transition-state theory with Eckart tunneling on PBE0-D3(BJ)//ωB97X-D3(BJ) gives the gas-phase silylation reaction MoOCl4 + Si2Cl6 → MoO(SiCl3)Cl3 + SiCl4 (remark: not checked against measurements) a log10 of the rate constant in cm³ molecule⁻¹ s⁻¹ (100 °C, high-pressure limit) of -41.4, a log10 of the rate constant in cm³ molecule⁻¹ s⁻¹ (200 °C, high-pressure limit) of -36.0, a log10 of the rate constant in cm³ molecule⁻¹ s⁻¹ (300 °C, high-pressure limit) of -32.4 and a log10 of the rate constant in cm³ molecule⁻¹ s⁻¹ (400 °C, high-pressure limit) of -29.9.
optB88-vdW//r2SCAN+rVV10 gives the reaction O-H* + Mo(PhEt)2 → O-Mo(PhEt)(PhEt·H)* (Mo(PhEt)2 = bis(ethylbenzene)molybdenum) at a full inhibitor layer of bis(dimethylamino)dimethylsilane (bound by SiMe2(NMe2)2 + H* → SiC4H12N* + C2H7N; 2.1 per nm²), less one molecule per cell, on amorphous SiO2 with 4.1 OH per nm² (1.45 nm² cell) (remark: not checked against measurements; one patch of a glass that a learned potential made; the reference layer relaxed to a lower form; the slab has a lower form) a reaction energy (from the separated reactants to the adsorbed products) of -0.50 eV.
binary-encounter-Bethe (BEB) theory on Hartree-Fock orbitals with an ωB97M-V threshold gives gaseous ZrClI (name: chloroiodozirconium) (remark: not checked against measurements; its ionization threshold is unsure; Hartree-Fock's electronic state may differ from DFT's) a total electron-impact ionization cross section at 50 eV of 13.2 Å², a total electron-impact ionization cross section at 70 eV of 13.2 Å², a total electron-impact ionization cross section at 100 eV of 12.2 Å², a total electron-impact ionization cross section at 200 eV of 9.13 Å², a total electron-impact ionization cross section at 500 eV of 5.13 Å² and a total electron-impact ionization cross section at 1000 eV of 3.05 Å².
r2SCAN predicts that an In atom (bonded to 6 O; 3.14 Å from the defect) at interstitial H (charge +1; as a hydroxyl; nearest metals Zn at 2.4 Å, Ga at 2.6 Å, Ga at 2.6 Å, In at 3.1 Å and Zn at 3.2 Å) in InGaZnO4 (amorphous, low density, 5.53 g/cm³) (remark: such values missed their lab check, which had only other elements; a learned potential made the glass) has a quadrupole coupling C_Q of ¹¹⁵In of 116 MHz and a field-gradient asymmetry η of 0.31.
optB88-vdW//rev-vdW-DF2 gives the reaction Mo(N(CH3)2)4(NH2)* → Mo(N(CH3)2)3(NH2)* + N(CH3)2* on Mo/N-terminated β-Mo2N(001) (remark: this method puts whole depositions too far uphill) a reaction energy (each species adsorbed separately) of -1.02 eV.
r2SCAN on r2SCAN+rVV10 geometries gives the reaction C=C + HF → C(F)-CH of one molecule with one C=C bond in hydrogenated amorphous carbon (a-C:H) with 36% H (modelled as C96H54) (at one 1.37 Å bond picked for a low product, with the attacked C bonded to 1 H and 2 C, and the double bond's other C to 3 C at angles of 108° and 127° to the bond) (remark: the same calculation in r2SCAN+rVV10 missed its lab check on reaction energies; the glass is a bond-switching model) a reaction energy (from the free gas and the empty glass, negative if favourable) of -1.18 eV.
ωB97M-V//ωB97X-D3(BJ) predicts that gaseous MnI(CO)2 (name: dicarbonyliodomanganese) has a ground-state spin multiplicity of 5.
RPBE gives the asymmetric 45.0° grain boundary (4 -4 1)/(-1 -14 10) (Σ99) in fluorite CoSi2 (remark: not checked against measurements) a grain boundary energy of 1.13 J/m².
HSE06 predicts that substitutional cobalt (Co_Ge) in diamond-cubic Ge (Fd-3m) (μ_tot(q = 0) = 1 μB, μ_tot(q = -1) = 2 μB) (remark: may be a broken-symmetry spin state; depends on the cell's size; such barriers missed their lab check, and real ones can be far lower) has a Marcus capture barrier (hole capture at charge -1) of 0.12 eV.
optB88-vdW//rev-vdW-DF2 gives BH3 adsorbed on the Mo(321) surface (remark: the same calculation in rev-vdW-DF2 missed its lab check on binding energies) a harmonic free energy of adsorption at 10 Pa (200 °C) of -1.51 eV, a harmonic free energy of adsorption at 10 Pa (300 °C) of -1.26 eV and a harmonic free energy of adsorption at 10 Pa (400 °C) of -1.02 eV.
r2SCAN+rVV10 gives the reaction Si-O + H2O → Si-OH + H-O of one molecule with one Si-O bond in borophosphosilicate glass with three B and two P to 14 Si (modelled as Si28B6P4O75) (at one 1.62 Å bond picked as typical, with the attacked Si bonded to 4 O, and the leaving O to 2 Si at an angle of 143° to the bond, at the transition state) (remark: the glass is a bond-switching model) a Bader charge of the attacked Si of 3.26 e, a Bader charge of the leaving O of -1.53 e, a Bader charge of the molecule's O of -1.42 e and a Bader charge of the transferred H of 0.69 e.
PBEsol on HSE06 geometries gives La on Al's site in alpha-Al2O3 (R-3c) (charge +2, spin 1, about C1 symmetry, nucleus: Al with 6 O at 1.84 to 1.98 Å, 1.88 Å from the atom with the most spin) (remark: the isotropic part lacks core polarization) an isotropic ²⁷Al hyperfine coupling a of -4.84 MHz and an axial ²⁷Al hyperfine coupling b (A∥ = a + 2b) of 0.28 MHz.